C3H5Br5NNb in Pna21 | r²SCAN+rVV10 (remark: doubtful) | directionally averaged hole effective mass (harmonic mean): 4.438 mₑ
GeBi2Sb2Te7 in P-3m1 | rVV10 (remark: doubtful: the gap is so narrow that the bands may be inverted) | directionally averaged hole effective mass (harmonic mean): 0.070 mₑ
RbBrCl2 in R-3m, +1% biaxial strain in the (0001) plane | HSE06 (remark: doubtful) | directionally averaged hole effective mass (harmonic mean): 2.367 mₑ
C5H5NO in P41212, at 6 GPa | MS1 | directionally averaged hole effective mass (harmonic mean): 2.517 mₑ
HfSnPtSe6 in R3 | r²SCAN+D3(BJ) | directionally averaged hole effective mass (harmonic mean): 0.560 mₑ
ordered Ga0.2Al0.8P0.4Sb0.5As0.1 in C2 | r2SCAN | directionally averaged hole effective mass (harmonic mean): 0.230 mₑ
scheelite-type SrMoO4 in I41/a, at 8 GPa | vdW-DF2 (remark: doubtful) | directionally averaged hole effective mass (harmonic mean): 2.433 mₑ
dry ice (carbon dioxide), +1.5% uniaxial strain along [110] | r²SCAN+D3(BJ) (remark: doubtful) | directionally averaged hole effective mass (harmonic mean): 4.260 mₑ
CsKPH5 in Cm | r2SCAN | directionally averaged hole effective mass (harmonic mean): 1.647 mₑ
C20H16 in P-1, at 3 GPa | LDA (remark: doubtful) | directionally averaged hole effective mass (harmonic mean): 2.386 mₑ
BaGe3Te4 in Pm | TASK | directionally averaged hole effective mass (harmonic mean): 0.362 mₑ
ordered Ga0.5Al0.5P in R3m | r2SCAN | directionally averaged hole effective mass (harmonic mean): 0.288 mₑ
YAlGaN3 in Imm2, on the lattice of YScGaN3 | PBEsol | directionally averaged hole effective mass (harmonic mean): 0.434 mₑ
C6H6In2Cl2Se4 in P-1, at 1 GPa | rVV10 (remark: doubtful) | directionally averaged hole effective mass (harmonic mean): 2.467 mₑ
wolframite-type indium tantalate, -3% uniaxial strain along [100] | LAK (remark: doubtful) | directionally averaged hole effective mass (harmonic mean): 2.295 mₑ
GeSi5 in P2/c, +3% biaxial strain in the (001) plane, other dimensions held | r2SCAN | directionally averaged hole effective mass (harmonic mean): 0.187 mₑ | strain-induced change in total energy: 23.74 meV/atom | average in-plane stress (tensile positive): 5.790 GPa